Formula & Symmetry & System & Functional & Calculated bandgap energy [eV] & expt. \\
\hline
BiNaTeSe & P3m1, trigonal & P3m1-ordered, unlike-pair fraction 33% & HSE06@PBE & 1.2 & - \\
GaB₂N₂As & P3m1, trigonal & under an applied pressure of 5 GPa & GGA-PBEsol & 0.0 & - \\
8H-SiC & - & initial symmetry P63mc & HSE06@PBE & 2.7 & band gap = 2.86 eV (8H, indirect, exciton gap) \\
V3MoO6 & R3 & +2.4% biaxial strain in the (0001) plane, other dimensions held & r²SCAN & 0.0 & - \\
GaIn₃Sb₄ & P3m1, trigonal & under biaxial strain of +4.5% in the (0001) plane & RPBE & 0.0 & - \\
Ruddlesden-Popper Ba2SnO4 & I4/mmm & +3% biaxial strain in the (001) plane, other dimensions held & GGA-PBE & 2.4 & - \\
AlGaAsSb & P3m1, trigonal & under biaxial strain of -1% in the (0001) plane & GGA-PBE & 0.0 & - \\
GaAuSc & P6₃mc, hexagonal & under biaxial strain of -0.8% in the (0001) plane & AM05 & 0.0 & - \\
Ba2FeSnO6 & Fm-3m & - & GGA-PBEsol & 0.0 & - \\
Sn₆Mn₆Zr & P6/mmm, hexagonal & - & DFT-LDA & 0.0 & - \\
Al₃As₂Sb & I4̄m2, tetragonal & -0.75% strain applied along the [001] axis & HSE06@PBE & 1.8 & - \\
PdTi & R3̄m, rhombohedral & - & AM05 & 0.0 & - \\
AlGaInAs₃ & P3m1, trigonal & under biaxial strain of -3% in the (0001) plane & GGA-PBE & 0.0 & - \\
Sn₂CdMgO₆ & R3, rhombohedral & sheared by +5.4% between the [112̄0] and [0001] axes & r²SCAN & 2.2 & - \\
LiZnC12 & P6/mmm & +1.6% biaxial strain in the (11-20) plane & PBE+D4 & 0.0 & - \\
B1 BaS & - & -1% strain applied along the [110] axis & PW91 & 2.1 & unstrained BaS (NaCl type, Fm-3m): band gap = 3.81 eV (single crystal, 2 K, indirect, X conduction band to Γ valence band) \\
GaBBi₂ & P3m1, trigonal & under biaxial strain of +1.6% in the (0001) plane & GGA-PBEsol & 0.0 & - \\
TiSc₂BaO₆ & R32, rhombohedral & - & GGA-PBEsol & 2.0 & - \\
SnS2 & - & sheet, +4.5% biaxial strain in its plane & HSE06@PBE & 2.5 & - \\
Zn₂Mg₃Se₅ & Immm, orthorhombic & - & GGA-PBEsol & 0.4 & - \\
wurtzite LiF & P6₃mc, hexagonal & under biaxial strain of +2% in the (0001) plane & PBE0@PBE & 10.5 & unstrained LiF (Fm-3m): band gap = 13.6 eV (direct) \\
orthorhombic SnCd₂O₄ & - & - & RPBE & 0.3 & - \\
AlBNSb & R3m & on the lattice of AlBNAs & GGA-PBE & 0.0 & - \\
Al₂GaSb₃ & I4̄m2, tetragonal & -0.5% strain applied along the [001] axis & r²SCAN & 1.0 & - \\
V2H & I41/amd & -3% biaxial strain in the (001) plane, other dimensions held & GGA-PBE & 0.0 & unstrained VH0.5 (alloy): band gap = 0 eV (a metal, no gap) \\
Zn₃S₂Se & P3m1, trigonal & P3m1-ordered, unlike-pair fraction 17% & WC & 1.6 & - \\
Sn₂InCu₃Ag₂ & Pm, monoclinic & - & PW91 & 0.0 & - \\
GaIn₃Te₂Se₂ & P3m1, trigonal & under biaxial strain of -1.2% in the (0001) plane & PBE+D3(BJ) & 0.2 & - \\
HfSi2O6 & C2 & +1.6% biaxial strain in the (001) plane & HSE06@PBE & 6.7 & - \\
TiSiO₄ & Cmcm, orthorhombic & - & r²SCAN & 2.1 & - \\
IrNiSi & P63/mmc & - & revPBE & 0.0 & - \\
Bi₃Pt₂P & P2₁, monoclinic & - & revTPSS & 0.0 & - \\